bare Cu(111), bis(ethylcyclopentadienyl)ruthenium adsorbed on a full inhibitor layer of 1-hexyne (bound by BuCCH → C6H9* + ½ H2; 6.1 per nm²), less one molecule per cell,, 1.48 nm² cell by transition-state theory on optB88-vdW//r²SCAN+rVV10 (remark: not checked against measurements; with estimated vibrations) → Arrhenius activation energy for molecular desorption (250 °C) 0.89 eV, decadic logarithm of the molecular desorption rate constant in s⁻¹ at 150 °C 7.6, decadic logarithm of the molecular desorption rate constant in s⁻¹ at 250 °C 9.7, decadic logarithm of the molecular desorption rate constant in s⁻¹ at 350 °C 11.0
clean amorphous HfO₂, MoCl5 adsorbed, surface cell area 1.19 nm² by transition-state theory on rev-vdW-DF2//r²SCAN+rVV10 (remark: this method missed its lab check on desorption; one patch of a glass that a learned potential made) → Arrhenius activation energy for molecular desorption (250 °C) 2.71 eV, decadic logarithm of the molecular desorption rate constant in s⁻¹ at 150 °C -13.8, decadic logarithm of the molecular desorption rate constant in s⁻¹ at 250 °C -7.6, decadic logarithm of the molecular desorption rate constant in s⁻¹ at 350 °C -3.4, decadic logarithm of the molecular desorption rate constant in s⁻¹ at 450 °C -0.4
amorphous SiO₂ with 4.1×10¹⁴ OH/cm², bis(acetylacetonato)dicarbonylruthenium adsorbed on a full inhibitor layer of (dimethylamino)trimethylsilane (bound by SiMe3(NMe2) + H* → SiC3H9* + C2H7N; 2.8 per nm²), surface cell area 1.45 nm² by transition-state theory on ωB97M-V//r²SCAN+rVV10 (remark: not checked against measurements; one patch of a glass that a learned potential made; the slab has a lower form; with estimated vibrations) → Arrhenius activation energy for molecular desorption (250 °C) 0.83 eV, decadic logarithm of the molecular desorption rate constant in s⁻¹ at 150 °C 8.8, decadic logarithm of the molecular desorption rate constant in s⁻¹ at 250 °C 10.7, decadic logarithm of the molecular desorption rate constant in s⁻¹ at 350 °C 12.0
bare cobalt(0001), bis(ethylcyclopentadienyl)ruthenium adsorbed, surface cell area 0.84 nm² by transition-state theory on rev-vdW-DF2//r²SCAN+rVV10 (remark: this method missed its lab check on desorption; a lower, reacted state exists; crowded by its periodic images) → Arrhenius activation energy for molecular desorption (250 °C) 1.00 eV, decadic logarithm of the molecular desorption rate constant in s⁻¹ at 150 °C 5.6, decadic logarithm of the molecular desorption rate constant in s⁻¹ at 250 °C 7.9, decadic logarithm of the molecular desorption rate constant in s⁻¹ at 350 °C 9.5, decadic logarithm of the molecular desorption rate constant in s⁻¹ at 450 °C 10.5
amorphous Al₂O₃ with 7.2×10¹⁴ OH/cm², thiophene adsorbed, surface cell area 1.11 nm² by transition-state theory on r²SCAN+rVV10 (remark: not checked against measurements; includes a surface proton's move; one patch of a glass that a learned potential made; the slab has a lower form) → Arrhenius activation energy for molecular desorption (250 °C) 0.61 eV, log10(A_des / s⁻¹) for molecular desorption at 250 °C 16.0, decadic logarithm of the molecular desorption rate constant in s⁻¹ at 150 °C 8.7, decadic logarithm of the molecular desorption rate constant in s⁻¹ at 250 °C 10.1, decadic logarithm of the molecular desorption rate constant in s⁻¹ at 350 °C 11.0, decadic logarithm of the molecular desorption rate constant in s⁻¹ at 450 °C 11.7
bare TiN(100), 1-hexene adsorbed, 1.16 nm² cell by transition-state theory on rev-vdW-DF2//r²SCAN+rVV10 (remark: not checked against measurements; crowded by its periodic images) → Arrhenius activation energy for molecular desorption (250 °C) 0.61 eV, decadic logarithm of the molecular desorption rate constant in s⁻¹ at 150 °C 10.3, decadic logarithm of the molecular desorption rate constant in s⁻¹ at 250 °C 11.7, decadic logarithm of the molecular desorption rate constant in s⁻¹ at 350 °C 12.6
Ru(0001), with a quarter layer of O in hcp hollows (2×2), bis(cyclopentadienyl)ruthenium adsorbed, 1.01 nm² cell by transition-state theory on rev-vdW-DF2//r²SCAN+rVV10 (remark: not checked against measurements) → Arrhenius activation energy for molecular desorption (250 °C) 0.81 eV, decadic logarithm of the molecular desorption rate constant in s⁻¹ at 150 °C 7.0, decadic logarithm of the molecular desorption rate constant in s⁻¹ at 250 °C 8.9, decadic logarithm of the molecular desorption rate constant in s⁻¹ at 350 °C 10.1, decadic logarithm of the molecular desorption rate constant in s⁻¹ at 450 °C 11.0
bare Mo(110), tris(dimethylamino)(methyl)silane adsorbed, 1.12 nm² cell by transition-state theory on r²SCAN+rVV10 → Arrhenius activation energy for molecular desorption (250 °C) 1.68 eV, log10(A_des / s⁻¹) for molecular desorption at 250 °C 21.7, decadic logarithm of the molecular desorption rate constant in s⁻¹ at 150 °C 1.7, decadic logarithm of the molecular desorption rate constant in s⁻¹ at 250 °C 5.5, decadic logarithm of the molecular desorption rate constant in s⁻¹ at 350 °C 8.1, decadic logarithm of the molecular desorption rate constant in s⁻¹ at 450 °C 10.0
amorphous Si₃N₄ surface with 4.3 NH₂ nm⁻² and 4.3 NH nm⁻², pentakis(dimethylamido)tantalum adsorbed, surface cell area 1.16 nm² by transition-state theory on optB88-vdW//r²SCAN+rVV10 (remark: not checked against measurements; one patch of a glass that a learned potential made; the slab has a lower form) → Arrhenius activation energy for molecular desorption (250 °C) 1.16 eV, decadic logarithm of the molecular desorption rate constant in s⁻¹ at 150 °C 5.1, decadic logarithm of the molecular desorption rate constant in s⁻¹ at 250 °C 7.8, decadic logarithm of the molecular desorption rate constant in s⁻¹ at 350 °C 9.6, decadic logarithm of the molecular desorption rate constant in s⁻¹ at 450 °C 10.9
native oxide of tungsten, modeled as amorphous WO₃ with 4.1 OH per nm², MoO2Cl2 adsorbed on a full inhibitor layer of acetic acid (bound by AcOH + OH* → C2H3O2* + H2O; 3.4 per nm²), less one molecule per cell,, surface cell area 1.46 nm² by transition-state theory on ωB97M-V//r²SCAN+rVV10 (remark: not checked against measurements; one patch of a glass that a learned potential made; with estimated vibrations) → Arrhenius activation energy for molecular desorption (400 °C) 0.80 eV, decadic logarithm of the molecular desorption rate constant in s⁻¹ at 250 °C 9.7, decadic logarithm of the molecular desorption rate constant in s⁻¹ at 400 °C 11.4, decadic logarithm of the molecular desorption rate constant in s⁻¹ at 550 °C 12.5
bare tungsten(110), TaCl5 adsorbed on a full inhibitor layer of (dimethylamino)trimethylsilane (bound by SiMe3(NMe2) → SiC5H14N* + ½ H2; 2.0 per nm²), surface cell area 1.48 nm² by transition-state theory on optB88-vdW//r²SCAN+rVV10 (remark: not checked against measurements; it binds more strongly between the inhibitors; with estimated vibrations) → Arrhenius activation energy for molecular desorption (400 °C) 0.69 eV, decadic logarithm of the molecular desorption rate constant in s⁻¹ at 250 °C 11.2, decadic logarithm of the molecular desorption rate constant in s⁻¹ at 400 °C 12.7
hydroxylated m-ZrO₂(1̄11), bridging OH coverage 4.5 nm⁻², HfCl4 adsorbed on a full inhibitor layer of butanal (bound by butanal + H* → C4H9O*; 3.0 per nm²), less one molecule per cell,, surface cell area 1.33 nm² by transition-state theory on r²SCAN+rVV10 (remark: not checked against measurements; with estimated vibrations) → Arrhenius activation energy for molecular desorption (250 °C) 2.83 eV, log10(A_des / s⁻¹) for molecular desorption at 250 °C 17.3, decadic logarithm of the molecular desorption rate constant in s⁻¹ at 150 °C -16.4, decadic logarithm of the molecular desorption rate constant in s⁻¹ at 250 °C -10.0, decadic logarithm of the molecular desorption rate constant in s⁻¹ at 350 °C -5.6
amorphous Ta2O5 with 4.7 OH per nm², bis(ethylcyclopentadienyl)ruthenium adsorbed on a full inhibitor layer of acetylacetone (enol) (bound by Hacac + OH* → C5H7O2* + H2O; 3.1 per nm²), 1.27 nm² cell by transition-state theory on r²SCAN+rVV10 (remark: not checked against measurements; crowded by its periodic images; one patch of a glass that a learned potential made; the slab has a lower form; with estimated vibrations) → Arrhenius activation energy for molecular desorption (250 °C) 0.80 eV, log10(A_des / s⁻¹) for molecular desorption at 250 °C 18.2, decadic logarithm of the molecular desorption rate constant in s⁻¹ at 150 °C 8.7, decadic logarithm of the molecular desorption rate constant in s⁻¹ at 250 °C 10.5, decadic logarithm of the molecular desorption rate constant in s⁻¹ at 350 °C 11.8
bare C54-TiSi2(001), tetrakis(ethylmethylamido)hafnium adsorbed, 1.57 nm² cell by transition-state theory on optB88-vdW//r²SCAN+rVV10 (remark: not checked against measurements; includes a rearrangement of the surface; the slab has a lower form) → Arrhenius activation energy for molecular desorption (250 °C) 3.07 eV, decadic logarithm of the molecular desorption rate constant in s⁻¹ at 150 °C -13.4, decadic logarithm of the molecular desorption rate constant in s⁻¹ at 250 °C -6.4, decadic logarithm of the molecular desorption rate constant in s⁻¹ at 350 °C -1.7, decadic logarithm of the molecular desorption rate constant in s⁻¹ at 450 °C 1.7
amorphous MoO3 with 4.1 OH per nm² (a model of molybdenum's native oxide), MoCl5 adsorbed on a full inhibitor layer of aniline (bound by aniline + OH* → C6H6N* + H2O; 2.7 per nm²), 1.46 nm² cell by transition-state theory on rev-vdW-DF2//r²SCAN+rVV10 (remark: not checked against measurements; one patch of a glass that a learned potential made; with estimated vibrations) → Arrhenius activation energy for molecular desorption (400 °C) 0.89 eV, decadic logarithm of the molecular desorption rate constant in s⁻¹ at 250 °C 8.7, decadic logarithm of the molecular desorption rate constant in s⁻¹ at 400 °C 10.7, decadic logarithm of the molecular desorption rate constant in s⁻¹ at 550 °C 11.9